DFT results

| Compound | Space group | Case | Method | Remark | Result |
|---|---|---|---|---|---|
| CdSnSb2 | P21/c | (111) surface | r2SCAN+rVV10 | perhaps lowered by a distortion | surface formation energy 0.36 J m-2 |
| monoclinic BInMnO5 | P2_1/c | - | r2SCAN+U | - | crystallographic density D_x 5.42 g cm⁻³; ΔE vs. competing phases 22 meV per atom |
| monoclinic GeMoO4 | P2_1 | - | DFT-r2SCAN | - | total magnetic moment per atom 0.00 μB/atom |
| monoclinic B2CoO6Y | P2_1/c | - | r2SCAN+U | - | crystallographic density D_x 4.97 g cm⁻³ |